Simulation summary

* tetragonal LiLa$_{2}$CuO$_{2}$S$_{2}$ (P$\bar{4}$m2), -1.6% biaxial strain in the (100) plane: DFT-r2SCAN static ε$_{r}$ 17
* TiPdSi (P-62m): DFT-r2SCAN density of states N(E) averaged over approximately E$_{F}$ ± 0.2 eV 0.515 states/eV per atom
* Fe3In (Pm-3m): rSCAN volume per atom 14 Å^3/atom
* tetragonal GaAl$_{2}$N$_{2}$As (I$\bar{4}$m2): DFT (LDA) formation energy from the elements -0.7 eV per atom
* rhombohedral LiAuH$_{2}$ (R$\bar{3}$m), +1.5% uniaxial strain along [0001]: WC E(ε) − E(0) 0.569 meV atom⁻¹, axial stress under uniaxial loading (tensile positive) 1.344 GPa
* tetragonal V$_{2}$In (I4/mmm): DFT-r2SCAN (remark: doubtful) free-carrier plasma energy in the c direction 2.176 eV, product of resistivity and electron mean free path along the c direction 47.07 10⁻¹⁶ Ω m²
* Ta6C5 (C2/m), +2% biaxial strain in the (001) plane, other dimensions held: DFT-HSE06 density of states N(E) averaged over approximately E$_{F}$ ± 0.4 eV 0.279 states/eV per atom, E(ε) − E(0) 19.46 meV atom⁻¹, mean in-plane stress (negative in compression) 12.48 GPa
* tetragonal Sc$_{3}$ZnAl$_{2}$ (P4/mmm), +3% biaxial strain in the (110) plane: HSEsol calculated band gap 0.0 eV
* tetragonal HfCuSn (P4/nmm): SevenNet-l3i5 (machine-learned potential) (remark: doubtful: it relaxed to a cell whose proportions differ from the given one's by over 8%) volume per atom 19 Å^3/atom
* cubic MgZrIrCo (F$\bar{4}$3m), +3% biaxial strain in the (110) plane: DFT-HSE06 volume per atom 16 Å^3/atom
* Hf2ZrNbN4 (P3m1): PBEsol+DMFT calculated band gap 0.0 eV
* rhombohedral Ir$_{3}$Pd (R$\bar{3}$m): DFT-PBEsol density 20.02 g/cm³, mean NN distance 2.691 angstrom, unit cell dimension a 2.718 angstrom, c 26.57 angstrom, average Pd-site bond length (12 nearest neighbors) 2.732 angstrom